First-principles data

AuCuSn2 in P-3m1, Hg substituting for Au, 11.1% Hg | DFT-PBE (remark: doubtful: differences from other cells or methods may come from unequal k-meshes, smearings or other settings) | mean density of states in a window of roughly ±0.4 eV centred on E$_F$ 0.345 states/eV per atom
SnGe in P3m1, neutral Sn vacancy (site 3 of 3), 24-atom cell | DFT-PBEsol (remark: doubtful) | mean density of states in a window of roughly ±0.4 eV centred on E$_F$ 0.330 states/eV per atom
Ti3MoSi4 in Pmmm, neutral Ti vacancy (site 3 of 3), under -1.5% of biaxial strain in the (010) plane (on the ordered crystal's own axes), 32-atom cell | DFT-PBEsol | mean density of states in a window of roughly ±0.4 eV centred on E$_F$ 0.593 states/eV per atom
stannite Cu$_2$MnSnS$_4$ in I$\bar{4}$2m, #121, palladium at the copper position, 12.5% Pd | DFT-PBEsol | mean density of states in a window of roughly ±0.4 eV centred on E$_F$ 0.254 states/eV per atom | spin polarization near the Fermi level 29.61 % | M$_{tot}$ per cell 18.07 μ_B | max. atomic spin moment m$_s$ 3.891 μ_B
lacunar spinel GaNb$_4$Se$_8$, tellurium at the selenium position (3-fold site), 3.12% Te | DFT-r2SCAN (remark: doubtful: the cells may differ in a second way, such as a distortion that only some of them made, so their differences needn't come from the stated change) | mean density of states in a window of roughly ±0.4 eV centred on E$_F$ 0.393 states/eV per atom
Ge$_7$C in P$\bar{3}$m1, #164, neutral missing germanium atom (site 5 of 7), 48-atom cell | TPSS | mean density of states in a window of roughly ±0.4 eV centred on E$_F$ 0.172 states/eV per atom
ordered Zr$_2$In$_{0.5}$Ga$_{0.5}$ in P$\bar{6}$m2, #187 | DFT-PBEsol | mean density of states in a window of roughly ±0.4 eV centred on E$_F$ 0.954 states/eV per atom
A15 Zr$_3$Sn, germanium at the tin position, 1 in 8 | DFT-r2SCAN | mean density of states in a window of roughly ±0.4 eV centred on E$_F$ 1.208 states/eV per atom
ordered ScAl$_{0.5}$Ga$_{1.5}$ in R$\bar{3}$m, #166 | DFT-r2SCAN | mean density of states in a window of roughly ±0.4 eV centred on E$_F$ 0.441 states/eV per atom | E$_{mix}$ (ref. ScAl$_2$ and ScGa$_2$, both Fd$\bar{3}$m) -19.30 meV/atom
WTiSe$_4$ in P$\bar{6}$m2, #187, neutral missing selenium atom (next to 3 Ti), 24-atom cell | DFT-PBE | mean density of states in a window of roughly ±0.4 eV centred on E$_F$ 0.288 states/eV per atom
Pt$_2$Al$_3$ in P$\bar{3}$m1, #164 | vdW-DF-cx | mean density of states in a window of roughly ±0.4 eV centred on E$_F$ 0.190 states/eV per atom
HfZrSe$_2$Te$_2$ in P3m1, #156, bismuth at the tellurium position (next to 3 Zr), 12.5% Bi | PBE+D3(BJ) | mean density of states in a window of roughly ±0.4 eV centred on E$_F$ 0.329 states/eV per atom
In$_2$BAs$_3$ in P3m1, #156, zinc at the boron position, under +3% of biaxial strain in the (0001) plane (on the ordered crystal's own axes), 1 in 4 | revPBE (remark: doubtful: the cells may differ in a second way, such as a distortion that only some of them made, so their differences needn't come from the stated change) | mean density of states in a window of roughly ±0.4 eV centred on E$_F$ 0.185 states/eV per atom
A15 Mo$_3$Pt | DFT-PBE | mean density of states in a window of roughly ±0.4 eV centred on E$_F$ 0.982 states/eV per atom
Nb$_4$CN$_3$ in Cm, #8, neutral missing niobium atom (next to 1 C and 5 N), 24-atom cell | RPBE | mean density of states in a window of roughly ±0.4 eV centred on E$_F$ 0.358 states/eV per atom
Li2AgSn in Fm-3m, Cd substituting for Sn, 1 in 8 | DFT (LDA) | mean density of states in a window of roughly ±0.4 eV centred on E$_F$ 0.255 states/eV per atom